Crystal & Space group & Method & Onset of direct absorption at 1 per μm [eV] & Calculated onset above band gap [eV] & Onset of direct absorption at 10 per μm [eV] & Direct absorption at 589 nm [per μm] & Efficiency of an ideal solar cell 0.5 μm thick by direct absorption [%] \\
\hline
CuTi3Sn2(PO4)6 & P1 & r2SCAN+U shifted to the HSE06 gap & 3.64 & 0.01 & 5.21 & 0.00 & 0.3 \\
GaAlF4 & C2/m & r2SCAN+rVV10 shifted to the HSE06 gap & 4.95 & 0.47 & 5.07 & 0.00 & 0.0 \\
ZnAs2O4 & P4_2/mbc & r2SCAN shifted to the HSE06 gap & 4.53 & 0.34 & 4.86 & 0.00 & 0.0 \\
Cs4As2S5 & Cm & r2SCAN+rVV10 shifted to the HSE06 gap & 3.13 & 0.12 & 3.36 & 0.00 & 3.1 \\